- CaAg2 in Imma, neutral Ag-on-Ca antisite, 24-atom cell, Ag-rich: HSE06 hybrid DFT (remark: doubtful: it includes the strain energy of another functional's geometry) ΔEf 0.67 eV
- ordered Ta0.5Nb0.5C in P-3m1: DFT (PBEsol) (remark: doubtful) electronic density of states near the Fermi level (within about 0.4 eV) 0.387 states/eV per atom
- (0 0 1) Ti8Zn surface in I4/mmm, film 3.9 angstroms in thickness: HSE06 hybrid DFT ionization potential 3.73 eV
- ordered Mo0.5W0.5TlO4 in Immm: MACE-MPA-0 (machine-learned potential) Hill shear modulus 46.63 GPa, E_VRH 125.7 GPa, ω_max(Γ) of the simulation cell 727.4 cm^-1, polycrystalline Poisson's ratio ν (Hill average) 0.348, isotropic aggregate VP 4.937 km s⁻¹, vt (polycrystal) 2.385 km s⁻¹
- FeRhNi6 in P-6m2, neutral nickel monovacancy (VNi) (site 1 of 2), periodic cell with 24 atoms: r2SCAN meta-GGA electronic density of states near the Fermi level (within about 0.4 eV) 0.905 states/eV per atom, spin polarisation of the electronic states near the Fermi level -62.96 %, net spin magnetisation per cell 25.49 μ_B, maximum spin magnetic moment on a single atom 3.275 μ_B
- (10-11) Ca4Au2Ge surface in R-3m, film 8.6 angstroms in thickness: HSE06 hybrid DFT (remark: doubtful: it includes the strain energy of another functional's geometry) γ_surf 0.67 J m-2
- Hf2TiNbN4 in R3m: DFT (PBEsol) average volume per atom 10.7 Å^3/atom
- BaPbZr2O6 in R3: r2SCAN meta-GGA average volume per atom 16.2 Å^3/atom
- (11-20) NiSiP2 surface in P3m1, film 8.6 angstroms in thickness: r2SCAN meta-GGA electronic density of states near the Fermi level (within about 0.2 eV) 0.365 states/eV per atom
- Ba2HfO4 in I4/mmm, (001) surface, 20.0 Å film: r2SCAN meta-GGA mean distance to the closest neighbouring atom 2.265 Å, extent of the slab's atomic coordinates along the surface normal 17.64 Å, minimum distance between any two atoms 2.057 Å
- Zn2AlNO2 in Cmc21, (100) surface, 14.2 Å film: PBEsol+D3(BJ) electron affinity (EA) 3.81 eV
- (11-20) InGa4NAs4 surface in R3m, film 3.9 angstroms in thickness: HSE06 hybrid DFT ionization potential 5.80 eV
- Fe3Si in Fm-3m, Ru substituting for Si, 1 in 8: PET-OMat-S (machine-learned potential) substitutional energy 2.12 eV
- Sr2MnAsO6 in I4/m, neutral manganese monovacancy (VMn), periodic cell with 40 atoms: r2SCAN meta-GGA net spin magnetisation per cell 9 μ_B, maximum spin magnetic moment on a single atom 2.670 μ_B
- HfMoSi4 in P4/mmm: PET-MAD-S 1.6 (machine-learned potential) softest optical mode frequency at q = 0 (negative if unstable) 136.7 cm^-1
- (1 1 0) CoPtNi3 surface in I4mm, film 5.5 angstroms in thickness: HISS electronic density of states near the Fermi level (within about 0.2 eV) 0.253 states/eV per atom, spin polarisation of the electronic states near the Fermi level -16.70 %, maximum spin magnetic moment on a single atom 2.128 μ_B